Simulation summary

formula; symmetry; case; functional; remark; result
NiAl3; Pnma; (001) surface, 12.0 Å film; SevenNet-0 (machine-learned potential); -; surface energy per unit area 0.66 J/m2
Al4As3P; Pm-3m; -; r²SCAN; -; volume 17.6 Å3/atom
ZnSiPAs; I212121; Ge incorporated on the P sublattice, 1-in-8 replacement; HSE; doubtful: it includes the strain energy of another functional's geometry; energy of substitution 1.92 eV
Ta9Nb2; C2/m; -; PET-OMAD-S (machine-learned potential); -; "polycrystalline shear modulus in the Voigt-Reuss-Hill approximation 23.47 GPa; polycrystalline Young's modulus (Hill) 67.31 GPa; Poisson's ratio (Hill) 0.434; polycrystalline longitudinal sound velocity 3.607 km/s; polycrystalline transverse sound velocity 1.230 km/s; Debye temperature derived from elastic moduli 159.9 K"
Fe3SnGe; R-3m; -; GGA-PBEsol; -; compression modulus 131 GPa
Sc6InN7; R-3; neutral H interstitial defect, 28-atom supercell, elemental reference states; LDA; doubtful: it includes the strain energy of another functional's geometry; E_f 0.73 eV
Ta3Nb4; I4/mmm; -; r²SCAN; -; volume 18.0 Å3/atom
LiSn3BiTe5(11-20) surface; R3m; 4.4 Å slab; GGA-PBEsol; -; IP 4.71 eV